Calculated properties

At the optB88-vdW//rev-vdW-DF2 level, the bond scission of adsorbed CH3C(O)CHCHCHCH that gives CH2C(O)CHCHCHCH* and H* on platinum (111) (remark: the same calculation in rev-vdW-DF2 missed its lab check) shows an activation barrier from the adsorbed reactant of 0.96 eV.
According to RPBE//rev-vdW-DF2, H atom transfer from adsorbed C2H2 to the Al-terminated Ni2Al3(10-11) surface, leaving CHC* has an activation barrier from the adsorbed reactant of 1.63 eV and an energy of the transition state relative to the gas-phase reactant of -0.65 eV.
At the r2SCAN+rVV10//rev-vdW-DF2 level, the dissociation of adsorbed CH3CH2OH into adsorbed CH3CH2O and H on CH2CHCH2-precovered Rh(111) (3.0 CH2CHCH2 per nm²) (slab cell with a surface area of 1.01 nm²) (remark: the same calculation in rev-vdW-DF2 missed its lab check on clean surfaces' barriers; the slab's lower magnetic state isn't used) shows an activation barrier from the adsorbed reactant of 0.63 eV and a reverse activation barrier from the separately adsorbed products of 1.00 eV.
At the RPBE//rev-vdW-DF2 level, the dissociation of adsorbed HCl into adsorbed Cl and H on the Si-terminated Mo3Si(110) surface precovered with 11.8 O per nm² (slab cell with a surface area of 1.35 nm²) (remark: the surface itself rearranges; an adsorbed state may be short-lived; the layer has a lower arrangement that the search missed) shows an activation barrier from the adsorbed reactant of 0.64 eV.
At the r2SCAN+rVV10//rev-vdW-DF2 level, the bond-breaking step that turns adsorbed CCHN into adsorbed CHC plus nitrogen adatom on Co/Si-terminated CoSi2(110) (remark: the same calculation in rev-vdW-DF2 missed its lab check) shows an activation barrier from the adsorbed reactant of 0.95 eV.
At the optB88-vdW//rev-vdW-DF2 level, CH3CH2CH2CH2(ads) → CH3CH2CH2CH(ads) + H(ads) on Al/Cu-terminated η2-CuAl(001) in the b < c < a axis setting (remark: the same calculation in rev-vdW-DF2 missed its lab check; the barrier may be too low, as DFT didn't follow the whole path) shows an activation barrier from the adsorbed reactant of 1.90 eV.
According to optB88-vdW//rev-vdW-DF2, dissociation of adsorbed Si3H8 into adsorbed SiH3SiH2 and SiH3 on the Si-terminated (112) surface of tetragonal WSi2 carrying 6.4 Br atoms per nm² (slab cell with a surface area of 1.24 nm²) (remark: the same calculation in rev-vdW-DF2 missed its lab check on clean surfaces' barriers; the surface itself rearranges; the layer has a lower arrangement that the search missed; the layer rearranges into a higher form than its reference, and a lower one may exist; DFT didn't follow the whole path) has an activation barrier from the adsorbed reactant of 1.77 eV.
At the optB88-vdW//rev-vdW-DF2 level, the surface reaction HCOOH(ads) → CHOH(ads) + O(ads) on Cp-covered Mo(110) (2.3 Cp nm⁻²) (slab cell with a surface area of 1.75 nm²) (remark: the same calculation in rev-vdW-DF2 missed its lab check on clean surfaces' barriers; the barrier may be too high, as the path starts above the reactants' lowest state) shows an activation barrier from the adsorbed reactant of 0.48 eV.
At the RPBE//rev-vdW-DF2 level, the reaction Ru(CH3)Cp(CO)2* → RuCp(CO)2* + CH3* on Ru(0001) precovered with 10.1 H per nm² (slab cell with a surface area of 1.59 nm²) (remark: the search may have missed a lower arrangement of the layer) shows an activation barrier from the adsorbed reactant of 0.54 eV, an energy of the transition state relative to the gas-phase reactant of 0.49 eV and an energy of the transition state less that on the clean surface, both relative to the gas of 0.48 eV.
At the optB88-vdW//rev-vdW-DF2 level, Cl transfer from adsorbed Ti(CH3)Cl3 to the surface, leaving adsorbed Ti(CH3)Cl2, on Si-terminated C54-TiSi2(111) already bearing 8.8 CH3 per square nanometer (slab cell with a surface area of 1.36 nm²) (remark: the same calculation in rev-vdW-DF2 missed its lab check on clean surfaces' barriers; the surface itself rearranges; an adsorbed state may be short-lived; it may split as it lands; the barrier may be too high, as the path starts above the reactants' lowest state; the layer rearranges into a higher form than its reference, and a lower one may exist; may include a further rebuilding of the surface) shows an activation barrier from the adsorbed reactant of 2.16 eV.
At the rev-vdW-DF2 level, the reaction Ir(CH2CHCH2)(CO)3* → Ir(CH2CCH2)(CO)3* + H* on Ir(111) precovered with 3.1 CH2CHCH2 per nm² (1.61 nm² cell) (remark: this method missed its lab check on clean surfaces' barriers; a bond is so stretched that an adsorbate may be little more than its pieces; a ligand is bound by another atom than usual; the barrier may be far too high, as the path may not begin at the reactant's lowest pose) shows an activation barrier from the adsorbed reactant of 0.47 eV.
According to optB88-vdW//rev-vdW-DF2, the reaction NiCp(NO)* → Ni(cyclo[CCHCHCHCH])(NO)* + H* on Ni-terminated δ-Ni2Si(100) (axes b < a < c) (remark: the same calculation in rev-vdW-DF2 missed its lab check; an adsorbate's ring lies on the surface, and has nearly left its metal) has an activation barrier from the adsorbed reactant of 1.21 eV.
At the optB88-vdW//rev-vdW-DF2 level, BH2N(C(CH3)(NCH(CH3)2))(CH(CH3)2)* → BHN(C(CH3)(NCH(CH3)2))(CH(CH3)2)* + H* on Co(0001) (remark: the same calculation in rev-vdW-DF2 missed its lab check; a lower, chelated state may have been missed) shows an activation barrier from the adsorbed reactant of 0.50 eV.
At the RPBE//rev-vdW-DF2 level, the reaction Ru(tmm)(CO)3* → Ru(CO)3* + tmm* on Al-terminated RuAl(100) precovered with 16.1 H per nm² (1.61 nm² cell, tmm: trimethylenemethane) (remark: DFT didn't follow the whole path) shows an activation barrier from the adsorbed reactant of 0.12 eV and an energy of the transition state relative to the gas-phase reactant of -0.22 eV.
According to RPBE//rev-vdW-DF2, hydrogen loss from adsorbed SiH3F (SiH3F* → SiH2F* + H*) on the Ni/Si-terminated NiSi(010) slab with bulk axes b < a < c (remark: the barrier may be too low, as DFT didn't follow the whole path) has an activation barrier from the adsorbed reactant of 0.17 eV and an energy of the transition state relative to the gas-phase reactant of -0.13 eV.
According to optB88-vdW//rev-vdW-DF2, the elementary step CH2NH* → CH2N* + H* on the Al/Cu-terminated θ-CuAl2(101) surface (remark: the same calculation in rev-vdW-DF2 missed its lab check) has an activation barrier from the adsorbed reactant of 1.24 eV and an energy of the transition state relative to the gas-phase reactant of -0.47 eV.
At the r2SCAN+rVV10//rev-vdW-DF2 level, Si2Cl6* dissociation into SiCl2SiCl3* and Cl* on Si-terminated NiSi2(111) with 15.6 preadsorbed Ni atoms per nm² (slab cell with a surface area of 1.15 nm²) (remark: the same calculation in rev-vdW-DF2 missed its lab check on clean surfaces' barriers; the saddle is mainly another motion than the bond's breaking) shows an activation barrier from the adsorbed reactant of 0.11 eV and an energy of the transition state relative to the gas-phase reactant of -1.19 eV.
At the RPBE//rev-vdW-DF2 level, dissociation of adsorbed SiH3CH3 into adsorbed CH3 and SiH3 on the Si-terminated (112) surface of tetragonal MoSi2 carrying 19.4 Mo atoms per nm² (slab cell with a surface area of 1.24 nm²) (remark: an adsorbed state may be short-lived; it may split as it lands) shows an activation barrier from the adsorbed reactant of 0.68 eV.
According to optB88-vdW//rev-vdW-DF2, F atom transfer from adsorbed SiF2CH3 to the Si-terminated Mo5Si3(110) surface, leaving SiFCH3* (remark: the same calculation in rev-vdW-DF2 missed its lab check) has an activation barrier from the adsorbed reactant of 0.53 eV.
According to RPBE//rev-vdW-DF2, the reaction Ni(Me-amd)2* → Ni(CH3NC(CH3)NCH2)(Me-amd)* + H* on Al/Ni-terminated NiAl(110) precovered with 1.8 CH3CH(CH2)CH3 per nm² (1.64 nm² cell, Me-amd: N,N'-dimethylacetamidinate) has an activation barrier from the adsorbed reactant of 1.55 eV, an energy of the transition state relative to the gas-phase reactant of 0.69 eV and an energy of the transition state less that on the clean surface, both relative to the gas of 0.13 eV.
According to r2SCAN+rVV10//rev-vdW-DF2, the reaction SiCl4* → SiCl3* + Cl* on Si-terminated NbSi2(10-12) precovered with 6.5 CH3 per nm² (1.53 nm² cell) (remark: the same calculation in rev-vdW-DF2 missed its lab check on clean surfaces' barriers; the surface itself rearranges; the barrier may be too high, as the path starts above the reactants' lowest state; may include a further rebuilding of the surface; the barrier may be too low, as DFT didn't follow the whole path) has an activation barrier from the adsorbed reactant of 1.69 eV.
According to r2SCAN+rVV10//rev-vdW-DF2, the decomposition of surface-bound SiF3CH3 to surface-bound SiF2CH3 and F on Si-terminated ZrSi2(021) (c < a < b) (remark: the same calculation in rev-vdW-DF2 missed its lab check; DFT didn't follow the whole path) has an activation barrier from the adsorbed reactant of 0.45 eV and an energy of the transition state relative to the gas-phase reactant of 0.13 eV.
At the RPBE//rev-vdW-DF2 level, the reaction Si2Cl6* → SiCl2SiCl3* + Cl* on Co/Si-terminated CoSi(100) precovered with 6.8 Cl per nm² (1.17 nm² cell) (remark: the reactant is unbound in this method, so this means little) shows an activation barrier from the adsorbed reactant of 3.99 eV.
According to r2SCAN+rVV10//rev-vdW-DF2, Hf(NH3)I* → HfI* + NH3* on Hf/N-terminated HfN(100) (remark: the same calculation in rev-vdW-DF2 missed its lab check; the saddle is mainly another motion than the bond's breaking) has an activation barrier from the adsorbed reactant of 0.84 eV.